Computed values

- amorphous In-Ga-Zn oxide (In:Ga:Zn = 2:1:1), O atom (bonded to 3 In and 1 Ga; 3.39 Å from the defect) at an O vacancy (charge 0; the missing O was bonded to 1 In and 2 Ga; nearest metals In at 1.6 Å, Ga at 1.7 Å, Ga at 2.2 Å, Zn at 3.4 Å and Zn at 3.5 Å): r²SCAN (remark: not checked against measurements; a learned potential made the glass; with the core hole its sign may differ) initial-state O 1s binding-energy shift (relative to its element's mean in the defect-free film) 0.59 eV, initial-state O 1s binding-energy shift (relative to the same atom without the defect) 0.32 eV
- In-Zn-O in the amorphous phase (In:Zn at. ratio 1:5), O atom (bonded to 1 In and 2 Zn; to 2 In and 2 Zn without the defect; 1.58 Å from the defect) at interstitial H (charge +1; as a hydroxyl; nearest metals Zn at 2.3 Å, Zn at 2.4 Å, In at 2.5 Å, In at 2.7 Å and Zn at 2.9 Å): r²SCAN (remark: not checked against measurements; a learned potential made the glass; without the cell's charged background, about 0.2 eV higher per unit of positive charge; with the core hole its sign may differ) initial-state O 1s binding-energy shift (relative to its element's mean in the defect-free film) -0.04 eV, initial-state O 1s binding-energy shift (relative to the same atom without the defect) 0.13 eV
- In-Ga-O in the amorphous phase (In:Ga at. ratio 1:5), O atom (bonded to 3 Ga; 2.80 Å from the defect) at an O vacancy (charge 0; the missing O was bonded to 3 Ga; nearest metals Ga at 1.5 Å, Ga at 1.7 Å, Ga at 1.9 Å, Ga at 3.6 Å and Ga at 3.6 Å): r²SCAN (remark: not checked against measurements; a learned potential made the glass; with the core hole its sign may differ) initial-state O 1s binding-energy shift (relative to its element's mean in the defect-free film) 0.34 eV, initial-state O 1s binding-energy shift (relative to the same atom without the defect) -0.33 eV
- InGaZnO₄ (amorphous, quench rate = 3 K/ps), O atom (bonded to 3 In and 1 Zn; 3.38 Å from the defect) at an O vacancy (charge 0; the missing O was bonded to 1 In, 1 Ga and 1 Zn; nearest metals Zn at 1.5 Å, In at 1.6 Å, Ga at 2.6 Å, Ga at 3.3 Å and In at 3.7 Å): r²SCAN (remark: not checked against measurements; a learned potential made the glass; with the core hole its sign may differ) initial-state O 1s binding-energy shift (relative to its element's mean in the defect-free film) -0.40 eV, initial-state O 1s binding-energy shift (relative to the same atom without the defect) -0.42 eV
- amorphous In-Ga oxide (In:Ga = 1:2), O atom (bonded to 2 In and 2 Ga; 2.13 Å from the defect) at an O vacancy with one H 3.6 Å away (charge -1; as H on metal; the missing O was bonded to 1 In and 2 Ga; the metals nearest to the vacant site are In at 1.5 Å, Ga at 1.7 Å, In at 2.5 Å, Ga at 3.0 Å and Ga at 3.3 Å): r²SCAN (remark: not checked against measurements; a learned potential made the glass; metals trap two of the electrons, and in HSE06 such forms are almost never as stable as charge +1; without the cell's charged background, about 0.2 eV higher per unit of positive charge; with the core hole its sign may differ) initial-state O 1s binding-energy shift (relative to its element's mean in the defect-free film) 0.35 eV, initial-state O 1s binding-energy shift (relative to the same atom without the defect) -0.01 eV
- In-Zn-O in the amorphous phase (In:Zn at. ratio 1:2), O atom (bonded to 1 In and 3 Zn; 3.23 Å from the defect) at an O vacancy holding one H (charge -1; as H on metal; the missing O was bonded to 4 Zn; nearest metals Zn at 1.7 Å, Zn at 1.7 Å, Zn at 1.9 Å, Zn at 2.3 Å and Zn at 3.2 Å): r²SCAN (remark: not checked against measurements; a learned potential made the glass; it may ionize in a larger cell; metals trap two of the electrons, and in HSE06 such forms are almost never as stable as charge +1; without the cell's charged background, about 0.2 eV higher per unit of positive charge; with the core hole its sign may differ) initial-state O 1s binding-energy shift (relative to its element's mean in the defect-free film) 0.28 eV, initial-state O 1s binding-energy shift (relative to the same atom without the defect) -0.06 eV
- amorphous In-Ga-Zn oxide (In:Ga:Zn = 1:3:2), O atom (bonded to 1 In, 1 Ga and 1 Zn; 3.08 Å from the defect) at interstitial H (charge -1; as a hydroxyl; nearest metals Zn at 2.4 Å, Zn at 2.4 Å, Zn at 2.4 Å, Ga at 2.6 Å and In at 2.7 Å): r²SCAN (remark: not checked against measurements; a learned potential made the glass; metals trap two of the electrons, and in HSE06 such forms are almost never as stable as charge +1; includes a lasting rearrangement of the glass; without the cell's charged background, about 0.2 eV higher per unit of positive charge; with the core hole its sign may differ) initial-state O 1s binding-energy shift (relative to its element's mean in the defect-free film) -0.50 eV, initial-state O 1s binding-energy shift (relative to the same atom without the defect) -0.09 eV
- amorphous In-Ga-Zn oxide (In:Ga:Zn = 1:4:1), O atom (bonded to 2 In and 1 Ga; 4.00 Å from the defect) at an O vacancy (charge 0; the missing O was bonded to 3 Ga; nearest metals Ga at 2.2 Å, Ga at 2.3 Å, Ga at 2.3 Å, Zn at 2.8 Å and Ga at 3.1 Å): r²SCAN (remark: not checked against measurements; a learned potential made the glass; includes a lasting rearrangement of the glass; with the core hole its sign may differ) initial-state O 1s binding-energy shift (relative to its element's mean in the defect-free film) -0.01 eV, initial-state O 1s binding-energy shift (relative to the same atom without the defect) 0.14 eV
- amorphous multicomponent oxide with In, Ga and Zn cations in a mole ratio of 2:1:3, O atom (neighbours Zn at 1.95 Å (which has 5 O), In at 2.08 Å (5 O), In at 2.10 Å (5 O); 2.4 Å from the defect) at interstitial H (charge -1; as H on metal; nearest metals In at 1.9 Å, In at 2.5 Å, In at 2.5 Å, Zn at 2.5 Å and Ga at 2.7 Å): r²SCAN (remark: not checked against measurements; a learned potential made the glass; usually not the lowest form at this charge; without the cell's charged background, about 0.2 eV higher per unit of positive charge; with the core hole its sign may differ) initial-state O 1s binding-energy shift (relative to its element's mean in the defect-free film) -0.50 eV, initial-state O 1s binding-energy shift (relative to the same atom without the defect) -0.47 eV
- amorphous In-Ga-Zn oxide (In:Ga:Zn = 3:1:1), O atom (bonded to 4 In; 3.99 Å from the defect) at an O vacancy holding one H (charge +1; as H on metal; the missing O was bonded to 2 In and 1 Ga; nearest metals Ga at 1.8 Å, In at 2.1 Å, In at 2.6 Å, In at 3.2 Å and In at 3.7 Å): r²SCAN (remark: not checked against measurements; a learned potential made the glass; without the cell's charged background, about 0.2 eV higher per unit of positive charge; with the core hole its sign may differ) initial-state O 1s binding-energy shift (relative to its element's mean in the defect-free film) 0.50 eV, initial-state O 1s binding-energy shift (relative to the same atom without the defect) 0.08 eV
- amorphous In₂O₃ (a-In₂O₃), O atom (bonded to 4 In; 3.04 Å from the defect) (the lower in shift of 2 such) at an O vacancy holding one H (charge +1; as H on metal; the missing O was bonded to 4 In; nearest metals In at 2.0 Å, In at 2.4 Å, In at 2.5 Å, In at 2.6 Å and In at 3.4 Å): r²SCAN (remark: not checked against measurements; a learned potential made the glass; without the cell's charged background, about 0.2 eV higher per unit of positive charge; with the core hole its sign may differ) initial-state O 1s binding-energy shift (relative to its element's mean in the defect-free film) 0.08 eV, initial-state O 1s binding-energy shift (relative to the same atom without the defect) 0.16 eV
- In-Zn-O in the amorphous phase (In:Zn at. ratio 1:1), O atom (of a hydroxyl; neighbours In at 2.07 Å (which has 5 O), In at 2.30 Å (6 O), In at 2.47 Å (6 O); H at 1.010 Å; 1.01 Å from the defect) at interstitial H (charge +1; as a hydroxyl; nearest metals In at 2.6 Å, Zn at 2.6 Å, In at 2.6 Å, In at 2.7 Å and In at 3.2 Å): r²SCAN (remark: not checked against measurements; a learned potential made the glass; without the cell's charged background, about 0.2 eV higher per unit of positive charge; with the core hole its sign may differ) initial-state O 1s binding-energy shift (relative to its element's mean in the defect-free film) 0.66 eV, initial-state O 1s binding-energy shift (relative to the same atom without the defect) 0.68 eV
- Ga-Zn-O in the amorphous phase (Ga:Zn at. ratio 1:1), O atom (bonded to 1 Ga and 2 Zn; to 1 Ga and 3 Zn without the defect; 2.82 Å from the defect) at an O vacancy (charge +2; the missing O was bonded to 1 Ga and 3 Zn; nearest metals Ga at 2.1 Å, Zn at 2.7 Å, Zn at 2.8 Å, Zn at 2.9 Å and Ga at 3.2 Å): r²SCAN (remark: not checked against measurements; a learned potential made the glass; includes a lasting rearrangement of the glass; without the cell's charged background, about 0.2 eV higher per unit of positive charge; with the core hole its sign may differ) initial-state O 1s binding-energy shift (relative to its element's mean in the defect-free film) -0.52 eV, initial-state O 1s binding-energy shift (relative to the same atom without the defect) -0.47 eV
- amorphous In-Ga-Zn oxide (In:Ga:Zn = 2:1:2), O atom (of a hydroxyl; neighbours Zn at 2.06 Å (which has 4 O), In at 2.17 Å (6 O), In at 2.36 Å (4 O); H at 0.993 Å; 0.99 Å from the defect) at interstitial H (charge -1; as a hydroxyl; nearest metals In at 2.6 Å, Zn at 2.6 Å, Zn at 2.6 Å, In at 2.7 Å and In at 2.8 Å): r²SCAN (remark: not checked against measurements; a learned potential made the glass; it may ionize in a larger cell; metals trap two of the electrons, and in HSE06 such forms are almost never as stable as charge +1; without the cell's charged background, about 0.2 eV higher per unit of positive charge; with the core hole its sign may differ) initial-state O 1s binding-energy shift (relative to its element's mean in the defect-free film) 0.48 eV, initial-state O 1s binding-energy shift (relative to the same atom without the defect) 0.05 eV
- amorphous multicomponent oxide with In, Ga and Zn cations in a mole ratio of 10:1:1, O atom (bonded to 4 In; 3.11 Å from the defect) at an O vacancy holding one H (charge +1; as H on metal; the missing O was bonded to 1 In, 1 Ga and 1 Zn; nearest metals Ga at 1.8 Å, Zn at 2.0 Å, In at 2.2 Å, In at 3.3 Å and In at 3.7 Å): r²SCAN (remark: not checked against measurements; a learned potential made the glass; the structure isn't a minimum in HSE06; without the cell's charged background, about 0.2 eV higher per unit of positive charge; with the core hole its sign may differ) initial-state O 1s binding-energy shift (relative to its element's mean in the defect-free film) 0.17 eV, initial-state O 1s binding-energy shift (relative to the same atom without the defect) 0.12 eV
- amorphous multicomponent oxide with In, Ga and Zn cations in a mole ratio of 3:2:1, O atom (bonded to 2 In, 1 Ga and 1 Zn; 3.55 Å from the defect) at interstitial H (charge -1; as H on metal; nearest metals Ga at 1.7 Å, In at 2.1 Å, In at 2.1 Å, In at 2.9 Å and Ga at 3.2 Å): r²SCAN (remark: not checked against measurements; a learned potential made the glass; usually not the lowest form at this charge; without the cell's charged background, about 0.2 eV higher per unit of positive charge; with the core hole its sign may differ) initial-state O 1s binding-energy shift (relative to its element's mean in the defect-free film) -0.03 eV, initial-state O 1s binding-energy shift (relative to the same atom without the defect) -0.19 eV
- amorphous Ga-Zn oxide (Ga:Zn = 2:1), O atom (bonded to 2 Ga and 1 Zn; 2.60 Å from the defect) at an O vacancy holding one H (charge -1; as H on metal; the missing O was bonded to 3 Ga; nearest metals Ga at 1.2 Å, Ga at 1.8 Å, Ga at 2.8 Å, Ga at 2.9 Å and Zn at 3.5 Å): r²SCAN (remark: not checked against measurements; a learned potential made the glass; metals trap two of the electrons; without the cell's charged background, about 0.2 eV higher per unit of positive charge; with the core hole its sign may differ) initial-state O 1s binding-energy shift (relative to its element's mean in the defect-free film) 0.16 eV, initial-state O 1s binding-energy shift (relative to the same atom without the defect) 0.18 eV
- amorphous multicomponent oxide with In, Ga and Zn cations in a mole ratio of 1:3:6, O atom (bonded to 4 Zn; 3.04 Å from the defect) at an O vacancy (charge 0; the missing O was bonded to 2 Ga and 2 Zn; nearest metals Ga at 1.5 Å, Zn at 1.6 Å, Zn at 2.3 Å, Ga at 2.7 Å and Ga at 3.5 Å): r²SCAN (remark: not checked against measurements; a learned potential made the glass; with the core hole its sign may differ) initial-state O 1s binding-energy shift (relative to its element's mean in the defect-free film) -0.12 eV, initial-state O 1s binding-energy shift (relative to the same atom without the defect) -0.18 eV
- In-Ga-O in the amorphous phase (In:Ga at. ratio 3:1), O atom (bonded to 2 In and 1 Ga; 3.06 Å from the defect) at interstitial H (charge +1; as a hydroxyl; nearest metals Ga at 2.2 Å, In at 2.6 Å, In at 3.0 Å, Ga at 3.1 Å and In at 3.2 Å): r²SCAN (remark: not checked against measurements; a learned potential made the glass; without the cell's charged background, about 0.2 eV higher per unit of positive charge; with the core hole its sign may differ) initial-state O 1s binding-energy shift (relative to its element's mean in the defect-free film) -0.14 eV, initial-state O 1s binding-energy shift (relative to the same atom without the defect) -0.12 eV
- amorphous multicomponent oxide with In, Ga and Zn cations in a mole ratio of 2:3:1, O atom (bonded to 1 In and 2 Ga; 2.86 Å from the defect) at an O vacancy with one H 3.4 Å away (charge -1; as H on metal; the missing O was bonded to 2 In, 1 Ga and 1 Zn; the metals nearest to the vacant site are In at 1.5 Å, In at 1.8 Å, In at 2.6 Å, In at 2.8 Å and Ga at 3.4 Å): r²SCAN (remark: not checked against measurements; a learned potential made the glass; metals trap two of the electrons, and in HSE06 such forms are almost never as stable as charge +1; without the cell's charged background, about 0.2 eV higher per unit of positive charge; with the core hole its sign may differ) initial-state O 1s binding-energy shift (relative to its element's mean in the defect-free film) 0.01 eV, initial-state O 1s binding-energy shift (relative to the same atom without the defect) -0.53 eV
- Ga-Zn-O in the amorphous phase (Ga:Zn at. ratio 5:1), O atom (bonded to 3 Ga; 2.74 Å from the defect) at interstitial H (charge +1; as a hydroxyl; nearest metals Ga at 2.3 Å, Ga at 2.4 Å, Ga at 2.7 Å, Ga at 2.9 Å and Ga at 3.1 Å): r²SCAN (remark: not checked against measurements; a learned potential made the glass; without the cell's charged background, about 0.2 eV higher per unit of positive charge; with the core hole its sign may differ) initial-state O 1s binding-energy shift (relative to its element's mean in the defect-free film) 0.35 eV, initial-state O 1s binding-energy shift (relative to the same atom without the defect) 0.07 eV
- amorphous In-Ga-Zn oxide (In:Ga:Zn = 5:1:6), O atom (bonded to 2 In and 2 Zn; 3.59 Å from the defect) (the lower in shift of 2 such) at interstitial H (charge -1; as a hydroxyl; nearest metals Zn at 2.3 Å, Zn at 2.4 Å, Zn at 2.5 Å, In at 2.5 Å and Zn at 2.8 Å): r²SCAN (remark: not checked against measurements; a learned potential made the glass; it may ionize in a larger cell; metals trap two of the electrons, and in HSE06 such forms are almost never as stable as charge +1; without the cell's charged background, about 0.2 eV higher per unit of positive charge; with the core hole its sign may differ) initial-state O 1s binding-energy shift (relative to its element's mean in the defect-free film) -0.13 eV, initial-state O 1s binding-energy shift (relative to the same atom without the defect) -0.17 eV
- amorphous In-Ga-Zn oxide (In:Ga:Zn = 1:2:1), O atom (bonded to 2 Ga and 1 Zn; 2.64 Å from the defect) at an O vacancy holding one H (charge -1; as H on metal; the missing O was bonded to 1 In and 2 Ga; nearest metals Ga at 1.9 Å, Ga at 1.9 Å, Zn at 3.0 Å, Ga at 3.1 Å and Ga at 3.2 Å): r²SCAN (remark: not checked against measurements; a learned potential made the glass; it may ionize in a larger cell; metals trap two of the electrons, and in HSE06 such forms are almost never as stable as charge +1; includes a lasting rearrangement of the glass; without the cell's charged background, about 0.2 eV higher per unit of positive charge; with the core hole its sign may differ) initial-state O 1s binding-energy shift (relative to its element's mean in the defect-free film) 0.22 eV, initial-state O 1s binding-energy shift (relative to the same atom without the defect) -0.03 eV
- amorphous In-Ga-Zn oxide (In:Ga:Zn = 1:1:2), O atom (bonded to 1 Ga and 2 Zn; 3.30 Å from the defect) at interstitial H (charge -1; as H on metal; nearest metals Ga at 1.7 Å, Zn at 2.2 Å, In at 2.2 Å, Zn at 2.8 Å and In at 3.1 Å): r²SCAN (remark: not checked against measurements; a learned potential made the glass; usually not the lowest form at this charge; without the cell's charged background, about 0.2 eV higher per unit of positive charge; with the core hole its sign may differ) initial-state O 1s binding-energy shift (relative to its element's mean in the defect-free film) -0.25 eV, initial-state O 1s binding-energy shift (relative to the same atom without the defect) -0.01 eV
- In-Ga-O in the amorphous phase (In:Ga at. ratio 2:1), O atom (bonded to 2 In and 2 Ga; 3.95 Å from the defect) at interstitial H (charge +1; as a hydroxyl; nearest metals In at 2.4 Å, In at 2.4 Å, In at 2.7 Å, Ga at 2.7 Å and Ga at 2.9 Å): r²SCAN (remark: not checked against measurements; a learned potential made the glass; without the cell's charged background, about 0.2 eV higher per unit of positive charge; with the core hole its sign may differ) initial-state O 1s binding-energy shift (relative to its element's mean in the defect-free film) 0.61 eV, initial-state O 1s binding-energy shift (relative to the same atom without the defect) 0.15 eV
- amorphous multicomponent oxide with In, Ga and Zn cations in a mole ratio of 5:1:3, O atom (bonded to 3 In and 1 Zn; 2.70 Å from the defect) at an O vacancy holding two H (charge 0; as two H on metals; the missing O was bonded to 2 In, 1 Ga and 1 Zn; nearest metals Zn at 2.1 Å, Ga at 2.1 Å, In at 2.2 Å, In at 2.3 Å and In at 3.4 Å): r²SCAN (remark: not checked against measurements; a learned potential made the glass; with the core hole its sign may differ) initial-state O 1s binding-energy shift (relative to its element's mean in the defect-free film) 0.11 eV, initial-state O 1s binding-energy shift (relative to the same atom without the defect) -0.13 eV
- amorphous Ga-Zn oxide (Ga:Zn = 1:2), interstitial H (charge +1): r²SCAN (remark: not checked against measurements; a learned potential made the glass; without the cell's charged background, about 0.2 eV higher per unit of positive charge; with the core hole its sign may differ; most sites include a lasting rearrangement of the glass) initial-state O 1s binding-energy shift (averaged over the O other than a hydroxyl's within 4 Å of the defect, relative to the same atoms without it, mean over 27 sites) 0.09 eV, initial-state O 1s binding-energy shift (averaged over the O other than a hydroxyl's within 4 Å of the defect, relative to the same atoms without it, lowest of 27 sites) -0.04 eV, initial-state O 1s binding-energy shift (averaged over the O other than a hydroxyl's within 4 Å of the defect, relative to the same atoms without it, highest of 27 sites) 0.21 eV
- In-Zn-O in the amorphous phase (In:Zn at. ratio 2:1), O atom (bonded to 2 In and 1 Zn; 3.07 Å from the defect) at interstitial H (charge -1; as a hydroxyl; nearest metals Zn at 2.4 Å, Zn at 2.5 Å, In at 2.7 Å, In at 2.8 Å and In at 3.0 Å): r²SCAN (remark: not checked against measurements; a learned potential made the glass; metals trap two of the electrons, and in HSE06 such forms are almost never as stable as charge +1; includes a lasting rearrangement of the glass; without the cell's charged background, about 0.2 eV higher per unit of positive charge; with the core hole its sign may differ) initial-state O 1s binding-energy shift (relative to its element's mean in the defect-free film) -0.73 eV, initial-state O 1s binding-energy shift (relative to the same atom without the defect) -0.03 eV
- In-Ga-O in the amorphous phase (In:Ga at. ratio 1:1), O atom (bonded to 2 In and 1 Ga; 3.70 Å from the defect) at an O vacancy holding one H (charge +1; as H on metal; the missing O was bonded to 1 In and 2 Ga; nearest metals Ga at 1.6 Å, In at 2.1 Å, Ga at 2.1 Å, In at 3.5 Å and Ga at 3.7 Å): r²SCAN (remark: not checked against measurements; a learned potential made the glass; without the cell's charged background, about 0.2 eV higher per unit of positive charge; with the core hole its sign may differ) initial-state O 1s binding-energy shift (relative to its element's mean in the defect-free film) -0.20 eV, initial-state O 1s binding-energy shift (relative to the same atom without the defect) 0.09 eV